Calculated properties

compound & space group & method & N–neighbour distance averaged over the 5 closest atoms [Å] & C–neighbour distance averaged over the 5 closest atoms [Å] \\
\hline
ordered Ta1.5Nb1.5C2N & #6 & r2SCAN & 2.162 & 2.184 \\